Q: What does r²SCAN with HSE06 band edges give for a Si vacancy in Mg2SnSiP4 in I-4, No. 82 (at the chemical potential limit most favorable to the defect)?
A: The E_form (EF at midgap) is 1.91 eV.

Task: estimate the r²SCAN+rVV10 with HSE06 band edges result for a Te self-interstitial in BiSb3Te6 in R-3m, No. 166 (at the chemical potential limit most favorable to the defect).
Answer: E_form (EF at midgap) 1.97 eV

Task: estimate the r²SCAN+rVV10 with HSE06 band edges result for N substituting for Se in MgGa2Se2S2 in R-3m, No. 166 (at the chemical potential limit most favorable to the defect).
Answer: E_form (EF at midgap) 1.99 eV

Q: What does r²SCAN with HSE06 band edges give for C substituting for O in BaSi(PO4)2 in C2/m, No. 12 (8j site at (0.02, 0.25, 0.33), most favorable growth conditions for the defect) (remark: further charges may be stable)?
A: The E_form (EF at midgap) is 4.70 eV.